DFT results

crystal & symmetry & system & experimental value & method & result \\
\hline
As$_3$SbSe$_3$Te$_3$ & - & atomically thin sheet & - & revPBE & electron effective mass 0.10 electron masses \\
Sn2Si6C7Ge & P3m1 & P substituting for C (site 5 of 7), 14.3% P & - & DFT (PBEsol) & lattice constant a 3.332 Å; lattice constant c 22.68 Å; mean distance from the doped site to its 4 nearest neighbours 2.228 Å; change in volume per atom 7.204 % \\
galena (lead sulfide) & Fm$\bar{3}$m & (110) surface, film thickness 8.3 Å & PbS (Fm-3m): ionisation energy = 5 eV (photoemission threshold) & HSEsol & ionization energy 5.1 eV \\
ClIRb$_2$ & P4/mmm & - & - & DFT (PBEsol) & volume 35 Å³ per atom \\
AlBiCo$_2$ & P2$_1$ & (001) surface, film thickness 5.0 Å & - & DFT (PBE) & calculated band gap 0.0 eV \\
monoclinic In$_2$GaAlP$_4$(010) & Cm & 10.0 Å film & - & DFT-LDA & electron affinity 4.2 eV \\
FePdSi$_2$ & P2$_1$ & - & - & DFT (PBE) & volume 13 Å³ per atom \\
CoNiSi4 & P4/mmm & (101) surface, 6.2 Å film & - & PET-OMat-S (machine-learned potential) & surface energy 1.3 J/m² \\